First-principles data

crystal  space group  case  theory  remark  result
gaseous TaCl2(NMe2)  -  name: dichloro(dimethylamido)tantalum  r2SCAN-D4//ωB97X-D3(BJ)  not checked against measurements; a ground state's spin is unsure  vertical IE 6.44 eV; first adiabatic ionization energy 6.36 eV; vertical electron affinity EA_v 0.35 eV; EA_ad 0.76 eV; vertical detachment energy of the anion 0.92 eV
cleavage of the Si-N bond in SiF3-NHSiH3 (Si3N4 cluster model) by aqueous HF in the presence of HCl  -  associative route in 1 M pre-associated etchant with 3 extra explicit solvent waters  B3LYP-D4/C-PCM  this method missed its lab check; ωB97M-V's Si-N barriers are far below those from measured etch rates  ΔG(lower → upper point) at T = 25 °C using the barrier-determining pair from ωB97M-V 58.2 kJ mol⁻¹
a-In–Ga–Zn–O with cation ratio In:Ga:Zn = 1:1:2  -  36 Zn atoms, defect-free quenched configuration #2  LAK on r2SCAN geometries  such values missed their lab check; a learned potential made the glass  absolute zinc-67 quadrupolar coupling C_Q averaged over all zinc atoms 24.0 MHz; mean absolute ⁶⁷Zn quadrupolar coupling constant C_Q over the 29 sites coordinated by 4 O atoms 23.9 MHz; mean absolute ⁶⁷Zn quadrupolar coupling constant C_Q over the 5 sites coordinated by 5 O atoms 17.5 MHz
hydrogenated amorphous SiCN with 21 atomic percent hydrogen (simulated as Si46N32C26H28)  -  one H2 molecule, lowest-energy site in one cell, centered 2.16 Å from the nearest atom of the pristine glass, shortest H–H contact 2.15 Å  r2SCAN+rVV10  not checked against measurements; the glass is a bond-switching model; for the intact gas, which may also react with the glass  solution energy (relative to the free gas, negative if bound) -0.17 eV; zero-point energy correction to the solution energy 0.08 eV
CdI2-type hafnium disulphide  -  As_i center  r2SCAN+rVV10  the guest may have taken a host atom's site  dNN(As–S) at q = +3 2.32 angstrom
Si–C bond-breaking reaction of Si(CH2SiH3)F2-CH2SiH3 (a cluster modeling SiC or SiCO) with F⁻ in water  -  3 additional explicit H₂O, etchant at 1 mol L⁻¹, associative reaction path  ωB97M-V/SMD//B3LYP-D4  this method missed its lab check  electronic energy of the pre-reaction complex with respect to the separated reactants -24.7 kJ mol⁻¹; relative electronic energy of TS1 (Si–F bond forming, separated reactants = 0) -29.7 kJ mol⁻¹; ΔE_elec of the intermediate (adduct) vs. separated reactants -57.5 kJ mol⁻¹; electronic energy of the second transition state relative to the separated reactants (Si-O forms, Si-C breaks and H transfer) 87.5 kJ/mol; electronic energy of the post-reaction complex with respect to the separated reactants -148.2 kJ mol⁻¹
gaseous ZnMe2(PMe3)  -  -  PBE0-D3(BJ)  -  dipole moment 4.21 D; energy of the highest-lying occupied molecular orbital -6.36 eV; computed ΔE_HOMO-LUMO 5.96 eV; zero-point energy (ZPE) 482.4 kJ mol⁻¹; standard-state entropy at 298 K 498 J/(mol K); calculated harmonic wavenumber of the strongest IR absorption band 700 1/cm
isolated neutral Li–Sc atom pair  -  spin treatment: unrestricted, state: lowest found  scalar-relativistic r2SCAN  -  net number of unpaired spins at a separation of 0.3 Å 2; net number of unpaired spins at a separation of 0.35 Å 2; net number of unpaired spins at a separation of 0.4 Å 2; net number of unpaired spins at a separation of 0.45 Å 2; net number of unpaired spins at a separation of 0.5 Å 2; net number of unpaired spins at a separation of 0.6 Å 2
Cl⁻ coordination to aqueous [VCl5(H2O)] forming [VCl6]⁻ with loss of H2O  -  -  ωB97M-V/SMD//B3LYP-D4 with no outer waters  this method missed its lab check; the method's mean absolute error on like measurements is 8.1 log units  log10 of the complex formation constant at 25 °C 7.3; ΔrG° at 25 °C -41.6 kJ mol⁻¹
CO on CO-precovered Ru(0001) (precoverage 5.9 nm⁻²)  -  surface cell area 1.02 nm²  rev-vdW-DF2  this method missed its lab check on clean surfaces  adsorption energy E_ads (negative = bound) -1.90 eV; ΔΔE_ads vs. clean surface (positive = weaker binding) 0.12 eV
O at an interstitial site in amorphous In-Ga-Zn oxide (In:Ga:Zn = 2:3:1 at. ratio)  -  local structure when q = 0: peroxide unit, O–Ga/O–In = 1.94/2.12 Å for one O and 2.00/2.61 Å for the other  HISS  a learned potential made the glass; not checked against measurements, and a related check on crystals missed; a single hole may be bound too weakly; one site in one model; includes a lasting rearrangement of the glass  (0/-1) level's depth below the conduction band minimum 1.52 eV; (-1/-2) level's depth below the conduction band minimum 2.38 eV; (0/-1) level relative to the valence band maximum 2.04 eV; (-1/-2) level relative to the valence band maximum 1.19 eV
SiHF/W(110) adsorption system  -  -  optB88-vdW//rev-vdW-DF2  the same calculation in rev-vdW-DF2 missed its lab check  reaction energy to form it from the gases HF, SiH4 and H2 -2.95 eV
freestanding anatase-phase (I41/amd) TiO2 nanosheet with (101) faces and 4 cation layers  -  (2×1) cell, peroxide-type oxygen coverage of 2 added O per 39 Å² on each side  r2SCAN+rVV10  not checked against measurements  mean bond length of surface oxygen with 3 cation neighbours 1.96 angstrom; average q_Bader of surface O bound to 3 cations -1.16 e; mean bond length of peroxide O bound to 2 cations (at the surface) 2.02 Å; mean Bader charge of peroxide O bound to 2 cations (at the surface) -0.55 e
clean GaN(10-10) surface after uptake of 12.2 F atoms/nm²  -  0.99 nm² surface cell  r2SCAN+rVV10  a rebuilt layer, which a real surface needn't reach  number of severed backbonds in the slab cell 18
β-trisilicon tetranitride  P63/m  O_i center, N↑ − N↓ equivalent to 0 μB at q = 0 and 1 μB at q = -1  DFT-r2SCAN  one charge is never the lowest (negative U); this method missed its lab check  (0/-1) level relative to the valence band maximum 1.71 eV; (0/-1) level's depth below the conduction band minimum 3.28 eV
dissociation of [Mo(H2O)6]³⁺ into [Mo(OH)(H2O)5]²⁺ and H⁺ in water  -  -  r2SCAN-D4/SMD//B3LYP-D4 with 12 explicit outer waters  the same calculation in ωB97M-V/SMD missed its lab check; the method's mean absolute error on like measurements is 2.6 log units  pKa value at 25 °C -2.0
m-hafnium dioxide  -  B_i center, charge -1, atom: Hf with 7 O at 2.12 to 2.27 Å and 1 B at 2.31 Å, 2.3 Å from the defect  HSE06 ΔSCF on r2SCAN geometries  such values missed their lab check, which had only other elements; the frozen core may make Hf's shifts 10 to 20% too large  ΔBE(Hf 4f) vs. defect-free bulk -1.25 eV
zirconium orthosilicate  I41/amd  Va_O–Va_Si complex, lowest-energy configuration for each charge state  DD-r2SCAN  not checked against measurements  lowest principal value of the defect elastic dipole, q = -2, Fermi energy at the valence-band maximum (expansion positive) 4.3 eV; intermediate principal value of the elastic dipole tensor (positive = expansive) for charge state -2, Fermi level at the VBM 7.2 eV; largest principal value of the elastic dipole tensor in charge state -2 with the Fermi level at the VBM (positive for lattice expansion) 16.6 eV
Pca2₁ ZrO2 with 12.5% La on cation sites and 6.25% F on anion sites  -  σ = 0, single SQS configuration, Zr28La4O60F4  r2SCAN+rVV10  -  cell volume normalised by the number of cation sites 35.63 Å³; mean polar displacement of the anions from their fluorite sites 0.260 angstrom
hydroxyl-terminated α-Al2O3(0001) (15.3 μ-OH/nm²)  -  band of the skeletal bend at C bonded to three C and Hf (mixed with the skeletal bend at CH bonded to two C and Hf; one mode per cell) at the reacting site after the step O-H* + Hf(MeCp)2Me(OMe) → O-Hf(MeCp)2(OMe)* + CH4, cell area 1.4 nm²  r2SCAN+rVV10  the product may have lower forms  band composition (share of the assigned motion) 53 %
the gas-phase reaction C6H5NH2 + SiCl(OSiH3)3 → HCl + Si(OSiH3)3(NHC6H5)  -  second reactant: a molecular model of a chloride; surface modeled: silica  r2SCAN-D4//ωB97X-D3(BJ)  not checked against measurements  enthalpy of the singlet transition state for step 2 of 2 relative to the separated reactants at 298 K -2.0 kJ mol⁻¹
clean (111) surface of platinum  -  reaction HfCl4 → HfCl3* + Cl* at a full inhibitor layer of trimethoxy(propyl)silane (bound by Si(nPr)(OMe)3 → SiC6H15O3* + ½ H2; 1.8 per nm²), 1.67 nm² supercell  rev-vdW-DF2//r2SCAN+rVV10  not checked against measurements  E(adsorbed products) − E(separated reactants) -0.84 eV
elemental silicon  -  Er_Si center  DFT-HSE06  not checked against measurements  highest stable defect charge state 1 e; lowest stable charge state -1 e
a-In–Ga–Zn–O with cation ratio In:Ga:Zn = 3:1:2  -  O atom (bonded to 2 Ga and 1 Zn at 1.82 to 1.94 Å), defect-free quenched configuration #1  DFT-r2SCAN  such values missed their lab check; a learned potential made the glass  ¹⁷O quadrupolar coupling constant C_Q 5.90 MHz; asymmetry parameter of the nuclear quadrupole interaction 0.55